Computed values

1. amorphous InGaZnO4 of low density (5.24 g/cm³), O atom (neighbours Ga at 1.84 Å (which has 4 O), Zn at 1.86 Å (3 O), In at 2.17 Å (4 O); 2.33 Å from the defect) at an O vacancy (charge +1; the missing O was bonded to 1 In and 3 Zn; nearest metals In at 1.9 Å, Zn at 2.3 Å, Zn at 2.3 Å, Zn at 2.5 Å and Ga at 3.8 Å): r2SCAN (remark: a learned potential made the glass; this form is never the stable one in HSE06) site-projected s spin magnetisation (PAW sphere) 0.009 electrons, p-orbital spin population in the atom's PAW sphere 0.049 electrons